Calculated properties

We ran DFT (r2SCAN) on Se_{Te} (site 2 of 2) in In4SbTe3 in I4/mmm, no. 139 (1-in-12 replacement) and found that its density of states within about 0.4 eV of the Fermi level is 0.332 states/eV per atom. When In substituting for Pt in orthorhombic PtSi in Pnma (1 in 16) is calculated with DFT (r2SCAN), the density of states within about 0.4 eV of the Fermi level is 0.260 states/eV per atom. We ran DFT (PBEsol) on As_{Ge} in A15 V3Ge in Pm-3n, no. 223 (1-in-8 replacement) and found that its density of states within about 0.4 eV of the Fermi level is 1.234 states/eV per atom. We ran AM05 on Nb2Mo2C3 in C2/m, no. 12 and found that its density of states within about 0.4 eV of the Fermi level is 0.424 states/eV per atom. When Sc6Pd2Ga3Sn in I4mm is calculated with hybrid DFT (HSE06), the density of states within about 0.4 eV of the Fermi level is 0.469 states/eV per atom and the energy of mixing from Sc3PdGa2 and Sc3PdSn2 in the P4/mmm structure is 19.56 meV/atom. We ran HISS+SOC on Ti4Rh2Pt2Cu3AgAl4 in I-42m, no. 121 and found that its density of states within about 0.4 eV of the Fermi level is 0.401 states/eV per atom. When Zr2Ni3 in Cmce, no. 64 is calculated with N12, the density of states within about 0.4 eV of the Fermi level is 1.014 states/eV per atom. We ran r²SCAN+SOC on TaNi9Sb2 in P4/mmm, no. 123 and found that its density of states within about 0.4 eV of the Fermi level is 0.637 states/eV per atom. We ran DFT (PBEsol) on Sb_{Sn} (site 2 of 4) in ZrMn6AlSn5 in P-6m2, no. 187 (with 20% antimony) (remark: doubtful: the average over energy may be far from the value at the Fermi level itself, and can even change the other way) and found that its density of states within about 0.4 eV of the Fermi level is 0.579 states/eV per atom and its spin polarisation near the Fermi level is 1.29 %. We ran HSEsol on Ta2WMo2Si3 in C2/c, no. 15 and found that its density of states within about 0.4 eV of the Fermi level is 0.366 states/eV per atom. When Zr_{Sc} in YScAl4 in F-43m, no. 216 (1-in-8 replacement) is calculated with vdW-DF3-opt1, the density of states within about 0.4 eV of the Fermi level is 0.547 states/eV per atom. When neutral Ge_{i} in Ir3PtGe4 in Pm, no. 6 (supercell of 32 atoms) is calculated with BLYP, the density of states within about 0.4 eV of the Fermi level is 0.210 states/eV per atom. We ran DFT (r2SCAN) on neutral He_{i} in Cr2Rh3 in I4/mmm, no. 139 (supercell of 25 atoms) and found that its density of states within about 0.4 eV of the Fermi level is 0.941 states/eV per atom. When Zr3Pt2AuAl3 in P31m is calculated with optB88-vdW, the density of states within about 0.4 eV of the Fermi level is 0.548 states/eV per atom. When W_{Zr} in ZrPt6Sn in P4/mmm, no. 123 (1-in-4 replacement) is calculated with DFT (r2SCAN), the density of states within about 0.4 eV of the Fermi level is 0.421 states/eV per atom. When AlB2-type ScB2 in P6/mmm is calculated with vdW-DF3-opt2, the density of states within about 0.4 eV of the Fermi level is 0.297 states/eV per atom.